Computed values

* orthorhombic NiZrH2 in Cmmm, No. 65: DFT-PBEsol density of states within about 0.2 eV of the Fermi energy 0.452 states/eV per atom
* tetragonal TlZnLuC2 in P-4m2, No. 115: SevenNet-0 (machine-learned potential) V/N 17 Å³ per atom